Task: estimate the Boltzmann equation in PET-MAD, on a structure that the potential relaxed and DFT didn't result for α-Mg3Sb2 (temperature: 300).
Answer: MLIP-BTE ⟨κ_lat⟩ at 300 K 1.34 W/mK, κph at 300 K along the most thermally conductive direction, from the BTE using a machine learning potential (MLP) 1.48 W/mK, smallest principal value of the MLIP-based BTE lattice thermal conductivity tensor at 300 K 1.28 W/mK, ratio of maximum to minimum directional lattice thermal conductivity at 300 K from the Boltzmann transport equation with a machine learning interatomic potential 1.16, MLIP-BTE average κ_lat at 300 K with no isotope scattering 1.36 W/mK and mean frequency-normalised phonon linewidth at 300 K from MLIP-based Boltzmann transport 6.4 %
In experiments on it, the thermal conductivity is 1.4 W/(m K) (300 K).

Q: What does Boltzmann equation in PET-MAD (on a structure that the potential relaxed and DFT didn't) give for K2Ca(CO3)2 [No. 166] (temperature: 300)?
A: The MLIP-BTE ⟨κ_lat⟩ at 300 K is 1.40 W/mK, the κph at 300 K along the most thermally conductive direction, from the BTE using a machine learning potential (MLP) is 1.60 W/mK, the smallest principal value of the MLIP-based BTE lattice thermal conductivity tensor at 300 K is 1.10 W/mK, the ratio of maximum to minimum directional lattice thermal conductivity at 300 K from the Boltzmann transport equation with a machine learning interatomic potential is 1.47, the MLIP-BTE average κ_lat at 300 K with no isotope scattering is 1.40 W/mK and the mean frequency-normalised phonon linewidth at 300 K from MLIP-based Boltzmann transport is 7.7 %.

Q: What does Boltzmann equation in PET-OMAD, on a structure that the potential relaxed and DFT didn't give for CsBaSb (cesium barium antimonide) [No. 62] (temperature: 300)?
A: The MLIP-BTE ⟨κ_lat⟩ at 300 K is 0.66 W/mK, the κph at 300 K along the most thermally conductive direction, from the BTE using a machine learning potential (MLP) is 0.82 W/mK, the smallest principal value of the MLIP-based BTE lattice thermal conductivity tensor at 300 K is 0.45 W/mK, the ratio of maximum to minimum directional lattice thermal conductivity at 300 K from the Boltzmann transport equation with a machine learning interatomic potential is 1.83, the MLIP-BTE average κ_lat at 300 K with no isotope scattering is 0.66 W/mK and the mean frequency-normalised phonon linewidth at 300 K from MLIP-based Boltzmann transport is 2.7 %.

Q: What does Boltzmann equation in PET-MAD, on a structure that the potential relaxed and DFT didn't give for CaTeS3 [No. 19] (temperature: 300)?
A: The MLIP-BTE ⟨κ_lat⟩ at 300 K is 1.18 W/mK, the κph at 300 K along the most thermally conductive direction, from the BTE using a machine learning potential (MLP) is 1.74 W/mK, the smallest principal value of the MLIP-based BTE lattice thermal conductivity tensor at 300 K is 0.85 W/mK, the ratio of maximum to minimum directional lattice thermal conductivity at 300 K from the Boltzmann transport equation with a machine learning interatomic potential is 2.05, the MLIP-BTE average κ_lat at 300 K with no isotope scattering is 1.19 W/mK and the mean frequency-normalised phonon linewidth at 300 K from MLIP-based Boltzmann transport is 3.4 %.

Q: What does Boltzmann equation in PET-MAD, on a structure that the potential relaxed and DFT didn't give for CuGa3P2S2 [No. 31] (temperature: 300)?
A: The MLIP-BTE ⟨κ_lat⟩ at 300 K is 14.62 W/mK, the κph at 300 K along the most thermally conductive direction, from the BTE using a machine learning potential (MLP) is 15.74 W/mK, the smallest principal value of the MLIP-based BTE lattice thermal conductivity tensor at 300 K is 13.46 W/mK, the ratio of maximum to minimum directional lattice thermal conductivity at 300 K from the Boltzmann transport equation with a machine learning interatomic potential is 1.17, the MLIP-BTE average κ_lat at 300 K with no isotope scattering is 14.74 W/mK and the mean frequency-normalised phonon linewidth at 300 K from MLIP-based Boltzmann transport is 1.7 %.

Q: What does Boltzmann equation in PET-MAD, on a structure that the potential relaxed and DFT didn't give for KLa2PaO6 (potassium lanthanum protactinium oxide) [No. 164] (temperature: 300)?
A: The MLIP-BTE ⟨κ_lat⟩ at 300 K is 2.76 W/mK, the κph at 300 K along the most thermally conductive direction, from the BTE using a machine learning potential (MLP) is 3.68 W/mK, the smallest principal value of the MLIP-based BTE lattice thermal conductivity tensor at 300 K is 0.92 W/mK, the ratio of maximum to minimum directional lattice thermal conductivity at 300 K from the Boltzmann transport equation with a machine learning interatomic potential is 4.00, the MLIP-BTE average κ_lat at 300 K with no isotope scattering is 2.78 W/mK and the mean frequency-normalised phonon linewidth at 300 K from MLIP-based Boltzmann transport is 3.8 %.